{"formula": "monoclinic WCd2ZnN4", "sg": "No. 7", "case": "(001) plane strained biaxially by -0.75%", "xc": "r²SCAN", "CBM effective mass [m_0]": 0.77}
{"formula": "monoclinic NbTaO5", "sg": "No. 11", "case": "+2.25% shear, axes [100] and [010]", "xc": "GGA-PBEsol", "CBM effective mass [m_0]": 0.56}
{"formula": "monoclinic Pb6Sn2Se5Te3", "sg": "No. 6", "xc": "rVV10", "remark": "doubtful: the gap is so narrow that the bands may be inverted", "CBM effective mass [m_0]": 0.13}
{"formula": "rhombohedral Li5F3Cl2", "sg": "No. 166", "case": "P = 3 GPa", "xc": "GGA-PBEsol", "CBM effective mass [m_0]": 0.74}
{"formula": "orthorhombic Zr2TiPb3O9", "sg": "No. 65", "case": "P = 3 GPa", "xc": "GGA-PBEsol", "CBM effective mass [m_0]": 0.56}
{"formula": "HfZr3O8", "sg": "P-4m2", "xc": "vdW-DF-cx", "CBM effective mass [m_0]": 0.85}
{"formula": "tetragonal yttrium tantalate", "sg": "No. 119", "xc": "r²SCAN", "remark": "doubtful", "CBM effective mass [m_0]": 0.51}
{"formula": "YInGa2O6", "sg": "R3", "xc": "LDA", "CBM effective mass [m_0]": 0.28}
{"formula": "Mg5ZnSe6", "sg": "Cmmm", "xc": "r²SCAN", "remark": "doubtful", "CBM effective mass [m_0]": 0.27}
{"formula": "rhombohedral Ge3Si3N8", "sg": "No. 146", "case": "+1.5% [0001] uniaxial strain", "xc": "BLYP", "CBM effective mass [m_0]": 0.36}
{"formula": "tetragonal SrLi4Se2I2", "sg": "No. 123", "case": "+2% strain along the [110] axis, no transverse cell relaxation", "xc": "RPBE", "CBM effective mass [m_0]": 0.55}
{"formula": "tetragonal lead scandium niobate", "sg": "No. 123", "xc": "LDA", "remark": "doubtful", "CBM effective mass [m_0]": 0.44}
{"formula": "trigonal Zn2CdMgO4", "sg": "No. 156", "case": "(0001) plane strained biaxially by +1.5%", "xc": "mBJ", "CBM effective mass [m_0]": 0.42}
{"formula": "Bi2InSbS6", "sg": "R3m", "xc": "r2SCAN+rVV10", "CBM effective mass [m_0]": 0.24}
{"formula": "monoclinic tantalum pentoxide", "sg": "No. 12", "case": "(100) plane strained biaxially by +1%", "xc": "GGA-PBE", "CBM effective mass [m_0]": 0.74}
{"formula": "tetragonal Al5P2As2Sb", "sg": "No. 119", "xc": "GGA-PBE", "CBM effective mass [m_0]": 0.38}